DFT results

compound	space group	case	theory	remark	energy relative to the I4mm phase [meV per atom]
Pb2ZrTiO6 (PZT 50/50)	P4mm	-	SevenNet-0 (machine-learned potential)	-	-11.74
SnP (tin monophosphide)	P63/mmc	initialized in the wurtzite phase	LDA	doubtful: it includes the strain energy of another functional's geometry	90.56